the Bethe-Salpeter equation (on r²SCAN's bands) predicts that KNa5H5F (C2/m) has an Eb^BSE (lowest singlet exciton) of 1.119 eV, an energy of the first bright exciton relative to the lowest singlet exciton of 3 meV, a splitting between the lowest singlet and the first non-dark singlet of 3 meV, a total oscillator strength of the lowest bright exciton of 3.80 per nm³, a lowest bright exciton oscillator strength for optimally polarised light of 11.4 per nm³ and an E(S1) − E(T1) of 547.1 meV.
DFT-r2SCAN predicts that Ag₂HRbS₂ (I4mm) has an average volume per atom of 21.3 Å³ per atom.
a fit to the RPA's screening (on r²SCAN's bands) predicts that CdGaAlTe4 (I-4) has a screening parameter of 1.15 Å⁻¹.
G0W0@r²SCAN (with r²SCAN's spin-orbit coupling added) predicts that Tl2BiF5 (Fmm2) has a calculated min. direct gap (G0W0, incl. SOC) of 5.84 eV and a lowest direct bandgap relative to the fundamental bandgap (one-shot GW with spin-orbit interaction) of 0.17 eV.